Simulation summary

r2SCAN+rVV10 gives Au_5 cluster on the clean Ti-terminated TiN(111) surface (lowest-lying isomer found, unreacted with the support) (remark: this method missed its lab check; the slab's magnetism may be an artefact) an average adatom–adatom binding energy per atom of the cluster, isolated-adatom reference (positive = attractive) of 0.11 eV, a formation energy per atom relative to the bulk metal of -0.83 eV, an E_b/n relative to isolated gas-phase atoms (positive = bound) of 4.65 eV and an E_3 + E_2 − E_N (adsorbed clusters, N the total number of atoms) of 0.16 eV.
PBEsol predicts that a 5-atom Ni cluster on hydroxylated α-Al2O3(0001), with 15.3 bridging OH per nm² (lowest form found, unreacted with the surface) (remark: the same calculation in r2SCAN+rVV10 missed its lab check; may include a change of the surface itself; a much lower form may have been missed; a cluster changed between flat and heaped in this method; the flat form isn't level) has an average adatom–adatom binding energy per atom of the cluster, isolated-adatom reference (positive = attractive) of 1.66 eV, a dissociation energy for loss of one atom as an isolated adatom of 2.15 eV, a formation energy per atom relative to the bulk metal of 2.30 eV, an E_b/n relative to isolated gas-phase atoms (positive = bound) of 3.16 eV and an E_3 + E_2 − E_N (adsorbed clusters, N the total number of atoms) of 2.75 eV.
r2SCAN+rVV10 gives a 4-atom Cu cluster on hydroxylated monoclinic HfO2(-111), with 2.3 terminal OH and 2.3 bridging OH per nm² (lowest-lying isomer found, unreacted with the support) (remark: this method missed its lab check) an average adatom–adatom binding energy per atom of the cluster, isolated-adatom reference (positive = attractive) of 1.34 eV, a dissociation energy for loss of one atom as an isolated adatom of 2.16 eV, a formation energy per atom relative to the bulk metal of 1.38 eV, an E_b/n relative to isolated gas-phase atoms (positive = bound) of 2.76 eV and an E_2 + E_2 − E_N (adsorbed clusters, N the total number of atoms) of 1.01 eV.
RPBE gives Mn4 cluster on Ru(0001) (lowest-lying isomer found, unreacted with the support) (remark: the same calculation in r2SCAN+rVV10 missed its lab check) an average adatom–adatom binding energy per atom of the cluster, isolated-adatom reference (positive = attractive) of 0.11 eV, a dissociation energy for loss of one atom as an isolated adatom of 0.14 eV, an E_b/n relative to isolated gas-phase atoms (positive = bound) of 3.17 eV and an E_2 + E_2 − E_N (adsorbed clusters, N the total number of atoms) of 0.33 eV.
PBEsol predicts that Ir_2 on clean β-Si3N4(0001) (lowest-lying isomer found, unreacted with the support) (remark: the same calculation in r2SCAN+rVV10 missed its lab check; the surface is metastable, as it has a lower form) has an average adatom–adatom binding energy per atom of the cluster, isolated-adatom reference (positive = attractive) of 0.33 eV, a dissociation energy for loss of one atom as an isolated adatom of 0.65 eV, a formation energy per atom relative to the bulk metal of 1.19 eV and an E_b/n relative to isolated gas-phase atoms (positive = bound) of 7.19 eV.
PBEsol gives a cluster of 3 Cu atoms on the bare GaN(10-10) surface (lowest-lying isomer found, unreacted with the support) (remark: the same calculation in r2SCAN+rVV10 missed its lab check) an average adatom–adatom binding energy per atom of the cluster, isolated-adatom reference (positive = attractive) of 0.64 eV, a dissociation energy for loss of one atom as an isolated adatom of 1.08 eV, a formation energy per atom relative to the bulk metal of 1.04 eV and an E_b/n relative to isolated gas-phase atoms (positive = bound) of 3.03 eV.
r2SCAN+rVV10 gives a cluster of 3 Ir atoms on the bare TiC(100) surface (lowest-lying isomer found, unreacted with the support) (remark: this method missed its lab check) an average adatom–adatom binding energy per atom of the cluster, isolated-adatom reference (positive = attractive) of 0.87 eV, a dissociation energy for loss of one atom as an isolated adatom of 1.56 eV, a formation energy per atom relative to the bulk metal of 1.63 eV and an E_b/n relative to isolated gas-phase atoms (positive = bound) of 5.95 eV.
rev-vdW-DF2 predicts that Cu6 adsorbed on clean wurtzite ZnO(10-10) (lowest-lying isomer found, unreacted with the support) (remark: the same calculation in r2SCAN+rVV10 missed its lab check) has an average adatom–adatom binding energy per atom of the cluster, isolated-adatom reference (positive = attractive) of 0.89 eV, a dissociation energy for loss of one atom as an isolated adatom of 1.22 eV, a formation energy per atom relative to the bulk metal of 0.92 eV, an E_b/n relative to isolated gas-phase atoms (positive = bound) of 2.68 eV, an E_4 + E_2 − E_N (adsorbed clusters, N the total number of atoms) of 1.10 eV and an E_3 + E_3 − E_N (adsorbed clusters, N the total number of atoms) of 1.34 eV.
r2SCAN+rVV10 gives a 4-atom Mo cluster on Cu(100) (lowest form found, unreacted with the surface) (remark: this method missed its lab check) an average adatom–adatom binding energy per atom of the cluster, isolated-adatom reference (positive = attractive) of 1.56 eV, a dissociation energy for loss of one atom as an isolated adatom of 2.52 eV, a formation energy per atom relative to the bulk metal of 1.76 eV, an E_b/n relative to isolated gas-phase atoms (positive = bound) of 4.23 eV and an E_2 + E_2 − E_N (adsorbed clusters, N the total number of atoms) of 1.93 eV.
PBEsol gives a 4-atom Cu cluster on α-cristobalite SiO2(101) with 2.4 OSiMe3 and 2.4 OH per nm² (lowest form found, unreacted with the surface) (remark: the same calculation in r2SCAN+rVV10 missed its lab check; an atom lies within the surface; may include a change of the surface itself; includes the cost of raising sunken adatoms to the surface) an average adatom–adatom binding energy per atom of the cluster, isolated-adatom reference (positive = attractive) of 1.63 eV and a dissociation energy for loss of one atom as an isolated adatom of 2.54 eV.
r2SCAN+rVV10 predicts that Sn5 cluster on W(110) (lowest-lying isomer found, unreacted with the support) (remark: this method missed its lab check) has an average adatom–adatom binding energy per atom of the cluster, isolated-adatom reference (positive = attractive) of 0.13 eV, a dissociation energy for loss of one atom as an isolated adatom of 0.01 eV, an E_b/n relative to isolated gas-phase atoms (positive = bound) of 4.82 eV and an E_3 + E_2 − E_N (adsorbed clusters, N the total number of atoms) of -0.02 eV.
HSE06+D3(BJ)//r2SCAN+rVV10 gives Mo2 cluster adsorbed on monolayer MoS2 (lowest-lying isomer found, unreacted with the support) (remark: the same calculation in r2SCAN+rVV10 missed its lab check; rests on an intact structure that is metastable against reacting with the surface) an average adatom–adatom binding energy per atom of the cluster, isolated-adatom reference (positive = attractive) of 0.70 eV, a dissociation energy for loss of one atom as an isolated adatom of 1.41 eV and an E_b/n relative to isolated gas-phase atoms (positive = bound) of 2.17 eV.